{"formula": "aminated m-HfO2(001) surface with bridging NH2 and bridging OH coverages of 3.8 and 3.8 nm⁻², respectively", "case": "surface Hf atom (bonded to 5 O and N, and to F of the adsorbate; 1.1 Å below the adsorbate-free surface's top heavy atom; one of 2 alike) beside reacted hexafluorobutadiene (split into C4F5 (on O) and F (on Hf)), adsorbed at a surface density of 0.95 × 10¹⁴ per cm²", "xc": "HSE06 ΔSCF on r2SCAN+rVV10 geometries", "remark": "its lab check passed, but had no case like this; the surface is metastable, as it has a lower form; its calibration, in a metal, may not carry over; other products may be lower; less sure for a transition metal in a compound", "binding energy Eb of the hafnium 4f7/2 level with respect to the vacuum level of the surface without adsorbates (calibrated to one measured line) [eV]": 20.59}